First-principles data

## CaMgAuGa (Amm2)
r2SCAN meta-GGA results
abs. cross section per particle volume (small sphere in water, 400–700 nm): 17 μm²/μm³
abs. cross section per particle volume (small sphere in water, 700–1350 nm): 6.2 μm²/μm³

## MgPd2 (Pnma)
r2SCAN meta-GGA results
abs. cross section per particle volume (small sphere in water, 400–700 nm): 21 μm²/μm³
abs. cross section per particle volume (small sphere in water, 700–1350 nm): 4.5 μm²/μm³